gaseous MgI(OH), name: hydroxoiodomagnesium by binary-encounter-Bethe (BEB) theory on Hartree-Fock orbitals with an ωB97M-V threshold (remark: this method missed its lab check) => total electron-impact ionization cross section at the peak 9.84 Å²